First-principles data

Experiment gives HfTiO4 (orthorhombic, Pbcn) an optical gap of 3.42 eV (nanostructure, nanocrystalline sputtered film, allowed indirect transition, optical transmission).
Q: What does LDA give for vanadium substituting for titanium in HfTiO4 (No. 113) (substituted fraction x = 1/4)?
A: The calculated widest DOS gap near the Fermi level E_F is 1.565 eV and the calculated energy separation between the highest filled and lowest empty states is 0.000 eV.

Task: estimate the HSEsol result for K3P (No. 194).
Answer: calculated widest DOS gap near the Fermi level E_F 0.999 eV and calculated energy separation between the highest filled and lowest empty states 0.999 eV

Task: estimate the HSE06+D3(BJ)-ATM result for a neutral O vacancy (4-fold site) in YAlO3 (Pnma) (40-atom cell).
Answer: calculated widest DOS gap near the Fermi level E_F 3.612 eV and calculated energy separation between the highest filled and lowest empty states 3.612 eV

Task: estimate the r²SCAN result for Mn_Mg (site 3 of 3) in Mg5Se2Te3 (No. 12) (substituted fraction x = 1/15).
Answer: calculated widest DOS gap near the Fermi level E_F 0.923 eV and calculated energy separation between the highest filled and lowest empty states 0.923 eV